According to r²SCAN with HSE06 band edges, Y2Au deposited on Ge (111) (remark: this method failed its lab check) has an electron injection barrier of 0.62 eV and a hole injection barrier of 0.04 eV.